At the B3LYP-D4/C-PCM level, the first transition state of Si-O bond scission in Si(OH)<sub>3</sub>-OSi(OH)<sub>3</sub> (cluster model of SiO<sub>2</sub>) by acid hydrolysis with H<sub>3</sub>O⁺ in water (6 further explicit waters, etchant at 1 mol/L, associative path; at this point: Si-O forms) shows a Si-O bond distance (bond to the leaving group) of 1.634 Å, a magnitude of the imaginary vibrational frequency of 96 cm-1, an internuclear distance of the nascent Si–O bond of 2.168 Å and an angle of the bond being formed to the leaving-group bond of 84 degrees.
At the B3LYP-D4/C-PCM level, the second transition state in the aqueous cleavage of the Si-O bond of Si(OH)-O at a corner of the cube Si8O12, whose other corners bear H (a cluster model of SiO2) by acid hydrolysis with H3O⁺ (3 further explicit waters, etchant at 1 mol/L, associative path; at this point: 2 H transfers) shows a Si-O bond distance (bond to the leaving group) of 1.839 Å and a magnitude of the imaginary vibrational frequency of 480 cm-1.
At the ωB97X-D3(BJ) level, the first-order saddle point on the gas-phase protolysis pathway from Si(OCH<sub>3</sub>)<sub>4</sub> + HI to SiI(OCH<sub>3</sub>)<sub>3</sub> + CH<sub>3</sub>OH (along the singlet reaction coordinate) shows a length of the Si-O bond being cleaved of 1.88 Å, a Si–O Mayer BO (bond being broken) of 0.70, a length of the H-I bond being cleaved of 2.30 Å, a H–I Mayer BO (bond being broken) of 0.16, a distance between the Si and I atoms of the bond being made of 2.80 Å and a BO_Mayer(Si–I) of the forming bond of 0.62.
At the B3LYP-D4/C-PCM level, the first intermediate in the aqueous cleavage of the Si-O bond of SiF3-OHf(OH)3 (a cluster model of a silicate of Hf) by HF (3 further explicit waters, etchant at 1 mol/L, associative path; at this point: adduct) shows a Si-O bond distance (bond to the leaving group) of 1.620 Å.
According to B3LYP-D4/C-PCM, the second intermediate in the aqueous cleavage of the Si-O bond of Si(OH)3-OC2H5 (a cluster model of deposited SiO2) by HF (3 further explicit waters, etchant at 1 mol/L, associative path; at this point: adduct) has a Si-O bond distance (bond to the leaving group) of 1.870 Å, a silicon–fluorine distance in the new bond of 1.707 Å and an angle θ between the newly formed bond and the bond to the leaving group (LG) of 179 degrees.
At the B3LYP-D4/C-PCM level, the second transition state in the aqueous cleavage of the Si-O bond of Si(OSi(OH)3)F2-OSi(OH)3 (a cluster model of SiO2) by acid hydrolysis with H3O⁺ (3 further explicit waters, etchant at 1 mol/L, associative path; at this point: H transfer) shows a Si-O bond distance (bond to the leaving group) of 1.776 Å and a magnitude of the imaginary vibrational frequency of 286 cm-1.
At the B3LYP-D4/C-PCM level, the SiF<sub>3</sub>-OSi(OH)<sub>3</sub> cluster model of SiO<sub>2</sub> at the first transition state of silicon–oxygen bond scission by OH⁻ in water (6 further explicit waters, etchant at 1 mol/L, associative path; at this point: Si-O forms) shows a Si-O bond distance (bond to the leaving group) of 1.576 Å, a magnitude of the imaginary vibrational frequency of 52 cm-1, an internuclear distance of the nascent Si–O bond of 2.809 Å and an angle of the bond being formed to the leaving-group bond of 80 degrees.
According to ωB97X-D3(BJ), an intermediate of the gas-phase reaction Hf(CH3O)3Cp + cyclo[NHSiH2NHSiH2] → Hf(NHSiH2NHSiH2OCH3)(CH3O)2Cp (singlet, with both the old and the new bonds, off the path; second reactant: a molecular model of a silazane ring of two Si; surface modeled: silicon nitride) has a d(Si–O) for the bond formed by the reaction of 1.74 Å and a MBO(Si–O) for the bond formed during the reaction of 0.79.
At the B3LYP-D4/C-PCM level, the second transition state in the aqueous cleavage of the Si-O bond of SiF3-OAl(OH)3⁻ (a cluster model of a silicate of Al) by OH⁻ (3 further explicit waters, etchant at 1 mol/L, associative path; at this point: 2 H transfers) (remark: continuum solvation is poor at so high a charge) shows a Si-O bond distance (bond to the leaving group) of 1.608 Å and a magnitude of the imaginary vibrational frequency of 792 cm-1.
According to B3LYP-D4/C-PCM, the fourth intermediate in the aqueous cleavage of the Si-O bond of SiF3-OAl(OH)3⁻ (a cluster model of a silicate of Al) by OH⁻ (3 further explicit waters, etchant at 1 mol/L, associative path; at this point: adduct) (remark: continuum solvation is poor at so high a charge) has a Si-O bond distance (bond to the leaving group) of 1.781 Å.
According to B3LYP-D4/C-PCM, the earliest intermediate in the hydrolysis under H<sub>3</sub>O⁺ acid of the Si-O bond joining SiF<sub>3</sub> to OSiH<sub>3</sub> (a SiO<sub>2</sub> cluster model) in water (6 further explicit waters, etchant at 1 mol/L, associative path; at this point: adduct) has a Si-O bond distance (bond to the leaving group) of 1.656 Å.
At the B3LYP-D4/C-PCM level, the first transition state in the aqueous cleavage of the Si-O bond of Si-OH at a corner of the cube Si8O12, whose other corners bear H (a cluster model of SiO2) by water (helped by H3PO4) (3 further explicit waters, etchant at 1 mol/L, associative path; at this point: Si-O forms and 2 H transfers) shows a Si-O bond distance (bond to the leaving group) of 1.751 Å, a magnitude of the imaginary vibrational frequency of 517 cm-1, an internuclear distance of the nascent Si–O bond of 1.801 Å and an angle of the bond being formed to the leaving-group bond of 84 degrees.
According to B3LYP-D4/C-PCM, the Si(OH)<sub>2</sub>F-OSiH<sub>3</sub> cluster model of SiO<sub>2</sub> at the first transition state of silicon–oxygen bond scission by HF<sub>2</sub>⁻ in water (6 further explicit waters, etchant at 1 mol/L, associative path; at this point: Si-F forms) has a Si-O bond distance (bond to the leaving group) of 1.625 Å, a magnitude of the imaginary vibrational frequency of 178 cm-1, an internuclear distance of the nascent Si–F bond of 2.292 Å and an angle of the bond being formed to the leaving-group bond of 82 degrees.
At the B3LYP-D4/C-PCM level, TS2 (aqueous Si–O cleavage by HF<sub>2</sub>⁻, Si(OH)<sub>2</sub>F-OSiH<sub>3</sub> cluster model of SiO<sub>2</sub>) (4 further explicit waters, etchant at 1 mol/L, associative path; at this point: H transfer) shows a Si-O bond distance (bond to the leaving group) of 1.886 Å and a magnitude of the imaginary vibrational frequency of 151 cm-1.
According to B3LYP-D4/C-PCM, the fourth intermediate in the aqueous cleavage of the Si-O bond of SiF3-OSiH3 (a cluster model of SiO2) by NH2OH (by its O) (3 further explicit waters, etchant at 1 mol/L, associative path; at this point: adduct) has a Si-O bond distance (bond to the leaving group) of 1.796 Å.
According to B3LYP-D4/C-PCM, the second transition state in the aqueous cleavage of the Si-O bond of SiH(SiH3)2-OH (a cluster model of silicon) by acid hydrolysis with H3O⁺ (3 further explicit waters, etchant at 1 mol/L, associative path; at this point: Si-O breaks and H transfer) has a Si-O bond distance (bond to the leaving group) of 2.383 Å and a magnitude of the imaginary vibrational frequency of 370 cm-1.
According to B3LYP-D4/C-PCM, the intermediate formed during F⁻-induced Si–O scission of the SiO<sub>2</sub> model cluster Si(OH)<sub>2</sub>F-OSiH<sub>3</sub> in water (2 further explicit waters, etchant at 1 mol/L, associative path; at this point: adduct) has a Si-O bond distance (bond to the leaving group) of 1.668 Å.
At the ωB97X-D3(BJ) level, an intermediate of the gas-phase ligand exchange Ni(acac)2 + SiH3N(CH3)2 → Ni(N(CH3)2)(acac) + SiH3OC(CH3)(CHC(CH3)(O)) (triplet, with both the old and the new bonds; acac: acetylacetonate) shows a d(Si–O) for the bond formed by the reaction of 1.86 Å and a MBO(Si–O) for the bond formed during the reaction of 1.06.
According to B3LYP-D4/C-PCM, the intermediate in the aqueous cleavage of the Si-O bond of Si(CH2CH2CF3)(OH)2-OSiH3 (a cluster model of a low-k film or a silane's monolayer) by OH⁻ (3 further explicit waters, etchant at 1 mol/L, associative path; at this point: adduct) has a Si-O bond distance (bond to the leaving group) of 1.824 Å.
According to ωB97X-D3(BJ), the product complex of the gas-phase ligand exchange Rh(hfac)(CO)2 + SiH2Cl2 → RhH(CO)2 + SiHCl2OC(CF3)(CHC(CF3)(O)) (singlet; hfac: hexafluoroacetylacetonate) has a d(Si–O) for the bond formed by the reaction of 1.64 Å and a MBO(Si–O) for the bond formed during the reaction of 1.12.
At the B3LYP-D4/C-PCM level, the intermediate in the aqueous cleavage of the Si-O bond of SiF-O at a corner of the prism Si6O9, on the edge between its two triangles, whose other corners bear H (a cluster model of SiO2) by HF with H3O⁺ (3 further explicit waters, etchant at 1 mol/L, its parts already together, associative path; at this point: adduct) shows a Si-O bond distance (bond to the leaving group) of 1.658 Å.
At the B3LYP-D4/C-PCM level, the first transition state in the aqueous cleavage of the Si-O bond of Si(OH)3-OSi(CH3)3 (a cluster model of a silylated oxide or low-k film) by water (3 further explicit waters, in pure water, associative path; at this point: Si-O forms and 2 H transfers) shows a Si-O bond distance (bond to the leaving group) of 1.726 Å, a magnitude of the imaginary vibrational frequency of 698 cm-1, an internuclear distance of the nascent Si–O bond of 1.811 Å and an angle of the bond being formed to the leaving-group bond of 178 degrees.